First-principles data

compound  symmetry  system  functional  result
In₃Zr  I4/mmm  (100)-oriented surface, 6.3 Å thick  LDA  work function 4.4 eV
In₂CrSe₄  Imma  neutral In on the Cr site (In_{Cr}), supercell size: 28 atoms  r²SCAN  mean radial shift ⟨Δr⟩ of the defect's first neighbours (negative if inward) 0.130 Å; maximum host-atom displacement 0.144 Å